DFT results

| compound | system | theory | remark | result |
|---|---|---|---|---|
| α-quartz SiO<sub>2</sub> | complex formed by a S-for-O substitution and interstitial O, charge +1, spin 1/2, about C1 symmetry, nucleus: S with 1 O at 1.57 Å and 1 Si at 2.17 Å, part of the defect and with the most spin | HSE | the sign means little, as η is near 1 | ³³S quadrupolar coupling constant C<sub>Q</sub> 38.6 MHz; quadrupole asymmetry parameter 0.93 |
| Si-I | complex formed by substitutional S and substitutional Sn, charge +1, spin 1/2, about C3v symmetry, nucleus: S with 3 Si at 2.41 to 2.42 Å and 1 Sn at 2.65 Å, part of the defect, 2.41 Å from the atom with the most spin | DD-PBE0 on HSE06 geometries | probably depends on the cell's size | ³³S quadrupolar coupling constant C<sub>Q</sub> 6.93 MHz; Voronoi spin population of the atom 0.046 electrons |